reaction HMe-amd* → Me-amd* + H* on Cu(111), HMe-amd: N,N'-dimethylacetamidine, Me-amd: N,N'-dimethylacetamidinate by optB88-vdW//rev-vdW-DF2 (remark: the same calculation in rev-vdW-DF2 missed its lab check) -> reaction barrier measured from the adsorbed reactant 0.88 eV, E$_{TS}$ relative to the gas-phase reactant -0.21 eV
reaction Ta(cyclo[CCHCHCHCH])* → Ta* + cyclo[CCHCHCHCH]* on N-terminated ε-TaN(10-11) by RPBE//rev-vdW-DF2 (remark: a much lower path may exist) -> reaction barrier measured from the adsorbed reactant 2.61 eV
dissociation of adsorbed Ir(cyclo[C(CH$_{2}$)CHCHCHCH]) into Ir* and cyclo[C(CH$_{2}$)CHCHCHCH]* on Ir(211) by optB88-vdW//rev-vdW-DF2 (remark: the same calculation in rev-vdW-DF2 missed its lab check) -> reaction barrier measured from the adsorbed reactant 1.08 eV
the reaction CH3NH* → CH3N* + H* on Al/Sc-terminated Al3Sc(111) by r2SCAN+rVV10//rev-vdW-DF2 (remark: the same calculation in rev-vdW-DF2 missed its lab check) -> reaction barrier measured from the adsorbed reactant 0.84 eV
the reaction MoOI3* → MoI3* + O* on Mo(110) by optB88-vdW//rev-vdW-DF2 (remark: the same calculation in rev-vdW-DF2 missed its lab check; further bonds break past the saddle) -> reaction barrier measured from the adsorbed reactant 0.07 eV
dissociation of adsorbed SiHI into SiI* and H* on Si-terminated t-WSi$_{2}$(112) (tetragonal) by optB88-vdW//rev-vdW-DF2 (remark: the same calculation in rev-vdW-DF2 missed its lab check; the barrier may be too low, as DFT didn't follow the whole path) -> reaction barrier measured from the adsorbed reactant 0.61 eV
bond-breaking step that turns adsorbed CH$_{3}$C(O)CHC(CH$_{2}$)O into adsorbed CH$_{3}$C(O)CHCCH$_{2}$ plus oxygen adatom on Al/Ir-terminated IrAl(110) by r2SCAN+rVV10//rev-vdW-DF2 (remark: the same calculation in rev-vdW-DF2 missed its lab check) -> reaction barrier measured from the adsorbed reactant 1.06 eV
surface reaction BHCl$_{2}$_ads → BHCl_ads + Cl_ads on single-crystal Ni(111) by r2SCAN+rVV10//rev-vdW-DF2 (remark: the same calculation in rev-vdW-DF2 missed its lab check) -> reaction barrier measured from the adsorbed reactant 0.11 eV, E$_{TS}$ relative to the gas-phase reactant -1.80 eV
elementary step CH$_{3}$OH* → CH$_{2}$OH* + H* on the Si-terminated (011) surface of IrSi (axes b < a < c) by optB88-vdW//rev-vdW-DF2 (remark: the same calculation in rev-vdW-DF2 missed its lab check) -> reaction barrier measured from the adsorbed reactant 1.53 eV, E$_{TS}$ relative to the gas-phase reactant 0.58 eV
reaction Rh(C2H4)2(Cp)* → Rh(C2H4)(Cp)* + C2H4* on Rh(111) precovered with 3.8 NH per nm², in-plane cell area 1.57 nm² by rev-vdW-DF2 (remark: this method missed its lab check on clean surfaces' barriers; only an estimate, as no saddle converged) -> reaction barrier measured from the adsorbed reactant 1.13 eV, transition-state energy relative to that on the clean surface, both referenced to the gas phase 0.07 eV
surface reaction CH$_{3}$C(CH)C(CH$_{2}$)CH$_{3}$_ads → CH$_{3}$C(CH)C(CH)CH$_{3}$_ads + H_ads on single-crystal Ru(10-11) by r2SCAN+rVV10//rev-vdW-DF2 (remark: the same calculation in rev-vdW-DF2 missed its lab check) -> reaction barrier measured from the adsorbed reactant 0.31 eV
bond-breaking step that turns adsorbed CH$_{3}$CH$_{2}$CH$_{2}$CH$_{3}$ into adsorbed CH$_{3}$CH$_{2}$CH$_{2}$CH$_{2}$ plus hydrogen adatom on N/Ti-terminated TiN(100) by RPBE//rev-vdW-DF2 (remark: the reactant is unbound in this method, so this means little) -> reaction barrier measured from the adsorbed reactant 1.73 eV
surface decomposition of SiHI* to SiI* + H* on the Si termination of TaSi$_{2}$(10-12) by r2SCAN+rVV10//rev-vdW-DF2 (remark: the same calculation in rev-vdW-DF2 missed its lab check) -> reaction barrier measured from the adsorbed reactant 0.02 eV
surface decomposition of COH* to CO* + H* on the Si termination of Mo$_{3}$Si(110) by r2SCAN+rVV10//rev-vdW-DF2 (remark: the same calculation in rev-vdW-DF2 missed its lab check) -> reaction barrier measured from the adsorbed reactant 0.43 eV
the reaction Mo(NH3)Cl4* → Mo(HCl)(NH2)Cl3* on Mo/N-terminated β-Mo2N(001) by rev-vdW-DF2 (remark: this method missed its lab check) -> reaction barrier measured from the adsorbed reactant 1.37 eV
SiH$_{4}$(ads) → SiH$_{3}$(ads) + H(ads) on Ni-terminated δ-Ni$_{2}$Si(100) (axes b < a < c) by rev-vdW-DF2 (remark: this method missed its lab check) -> reaction barrier measured from the adsorbed reactant 0.10 eV, E$_{TS}$ relative to the gas-phase reactant -1.60 eV